r2SCAN meta-GGA gives Sr$_2$Pd$_4$In$_3$Ga (#115) an electronic density of states near the Fermi level (within about 0.4 eV) of 0.462 states/eV per atom.

HSE06 hybrid DFT predicts that the ZrCrAlC(11-20) surface (#187) (d$_{slab}$ = 6.1 Å) (remark: doubtful: it includes the strain energy of another functional's geometry) has a surface energy γ of 2.08 J/m2.

SevenNet-0 (machine-learned potential) gives AuSb$_2$F$_{12}$ (#2) (remark: doubtful: it includes the strain energy of another functional's geometry) an E$_{form}$ of -1.92 eV per atom.

GGA-PBEsol gives In substituting for Sn (next to 2 Si and 2 Sn) in Sn3Ge8Si (Pmm2) (1 in 12) an electronic density of states near the Fermi level (within about 0.4 eV) of 0.110 states/eV per atom.

HSE03 gives a nanosheet of PuBr3-type NdBr$_3$ (1L) a calculated bandgap energy of 2.49 eV.

HSE06 hybrid DFT gives a neutral tantalum-site vacancy in MgTaRh$_2$ (#139) (32-site supercell) an electronic density of states near the Fermi level (within about 0.4 eV) of 0.334 states/eV per atom.

MS-PBEl predicts that a gold substitutional on iridium in Y$_2$IrNi$_3$ (#166) (1-in-4 replacement) (remark: doubtful: it includes the strain energy of another functional's geometry) has a substitution energy E$_{sub}$ of 0.02 eV.

r2SCAN meta-GGA predicts that a neutral platinum-site vacancy (site 1 of 3) in La$_2$Pt$_4$AlGe$_3$ (#115) (30-site supercell) has an electronic density of states near the Fermi level (within about 0.4 eV) of 0.489 states/eV per atom.

r2SCAN meta-GGA gives a gold substitutional on copper in Ba$_4$Mg$_2$RhCu (#187) (1-in-4 replacement) a substitution energy E$_{sub}$ of -1.74 eV.

PET-MAD-S 1.6 (machine-learned potential) gives HfTiN$_2$ (#164) a lowest optical phonon frequency at Γ (imaginary shown as negative) of 77.93 1/cm.

SOGGA11 gives BaSrAl$_4$Ge$_4$ (#65) a V/N of 24.3 Å³/atom.

r2SCAN meta-GGA predicts that the (100) surface of AgHg2AlS4 (I-42m) (14.4 Å film) has an electron affinity (EA) of 5.19 eV.

GGA-PBEsol predicts that PdNi4S8 (F-43m) has an incompressibility of 86 GPa.

r2SCAN+SOC predicts that LaNi4B (P-31m) has an electronic density of states near the Fermi level (within about 0.4 eV) of 0.552 states/eV per atom.

HSE06 hybrid DFT gives Mo substituting for Zr (14-fold site) in Zr3GeN (Cmcm) (1 in 18) an electronic density of states near the Fermi level (within about 0.4 eV) of 0.335 states/eV per atom.

HSE12s predicts that MgCuAs (P3m1) (remark: doubtful: the average over energy may be far from the value at the Fermi level itself, and can even change the other way) has an electronic density of states near the Fermi level (within about 0.4 eV) of 0.089 states/eV per atom.

HSE06 hybrid DFT predicts that a nanosheet of Ge$_2$SeTe (#26) (layer count 3) (remark: doubtful: the cells may differ in a second way, such as a distortion that only some of them made, so their differences needn't come from the stated change) has an electron affinity (EA) of 3.51 eV.

DFT-LDA predicts that a phosphorus substitutional on tellurium in AgBiTe$_2$ (#166) (1-in-14 replacement) has an electronic density of states near the Fermi level (within about 0.4 eV) of 0.340 states/eV per atom.

HSEsol gives the La$_3$Ag$_4$Sn$_2$Ge$_2$(110) surface (#12) (d$_{slab}$ = 12.9 Å) a calculated bandgap energy of 0.00 eV.

r2SCAN meta-GGA gives the (100) surface of GaAlSb2 (Pmn21) (8.7 Å film) a calculated bandgap energy of 1.33 eV.

r2SCAN meta-GGA predicts that the MnAu$_2$Zn(110) surface (#225) (d$_{slab}$ = 4.4 Å) has a net magnetization of 1.15 μB per atom.

r2SCAN+SOC gives the Pd$_4$Au$_5$(001) surface (#71) (d$_{slab}$ = 11.9 Å) a work function φ of 5.13 eV.

r2SCAN+SOC predicts that the TiGeO$_4$(100) surface (#119) (d$_{slab}$ = 3.7 Å) has an electron affinity (EA) of 4.30 eV.

HSE06 hybrid DFT gives a neutral N vacancy (next to 3 Ti and 3 Zr) in HfZrTi2N4 (R-3m) (32-atom cell, from the pure elements) (remark: doubtful: it includes the strain energy of another functional's geometry) a ΔE$_f$ of 2.91 eV.

DFT-LDA predicts that a neutral Te vacancy (next to 1 Ga and 2 In) in InGa3Se4Te2 (Cm) (30-atom cell, from the pure elements) (remark: doubtful: it includes the strain energy of another functional's geometry) has a ΔE$_f$ of 1.80 eV.

rMS-RPBEl predicts that the MnFe$_2$CoPt$_2$(110) surface (#99) (d$_{slab}$ = 5.6 Å) has an electronic density of states near the Fermi level (within about 0.2 eV) of 0.922 states/eV per atom, a spin polarisation in the vicinity of the Fermi level of -39.30 % and a maximum local spin moment of 3.830 μ_B.

r2SCAN meta-GGA gives a chlorine substitutional on selenium in FrLiHgSe$_2$ (#119) (1-in-10 replacement) an a of 4.508 Å, a c lattice constant of 14.98 Å, a mean distance between the dopant and its 4 nearest neighbours of 2.875 Å and a volume change per atom of 2.820 %.

r2SCAN meta-GGA predicts that TaMo$_2$CrN$_2$ (#99) has an a of 3.061 Å and a c lattice constant of 7.612 Å.

GGA-PBEsol predicts that the BaPd$_2$Sn$_2$(100) surface (#129) (d$_{slab}$ = 4.7 Å) has a surface energy γ of 0.79 J/m2.

r2SCAN meta-GGA gives BaP$_3$ (#12) an E$_{form}$ of -0.84 eV per atom.

r2SCAN meta-GGA gives AsSe₃Tl (P2₁, monoclinic) a reciprocal of the direction-averaged inverse hole effective mass of 0.634 mₑ.

optB88-vdW predicts that a tantalum substitutional on scandium (10-fold site) in Sc$_3$FeSi$_3$ (#12) (1-in-18 replacement) (remark: doubtful: it includes the strain energy of another functional's geometry) has a substitution energy E$_{sub}$ of 0.87 eV.